Q: What does PBE+U give for AgCuV2O4 (Cm)?
A: The formation enthalpy is -1.81 eV per atom.